DFT results

At the r²SCAN+rVV10 level, a film of P63/mmc InSe (0001) on P-3m1 BaMg2P2 (0001) shows an ideal work of separation of 0.33 J m-2, a shortest interatomic distance across the interface of 2.85 Å and an interface dipole (ID) of 0.17 eV.